| crystal | symmetry | case | method | result |
|---|---|---|---|---|
| tetragonal MoSrO4 | - | (001) surface, 12.2 Å thick | PET-OMat-S (machine-learned potential) | surface energy γ 0.4 J m-2 |
| CuAgI2 | P2_1/m, No. 11 | 2D sheet, 2 layers thick | PBE+D3(BJ) | average distance from each atom to its closest neighbor 2.705 Å; thickness d from the bottommost to the topmost atom 10.00 Å; mean interlayer spacing ⟨d⟩ 6.210 Å |
| Mo3ZrTe8 | Pm, No. 6 | - | rVV10 | density of electronic states g(E) within roughly 0.4 eV on either side of the Fermi level 0.529 states/eV per atom |
| Al3Ga2ScN6 | C2/m, No. 12 | - | GGA-PBE | static k value 37 |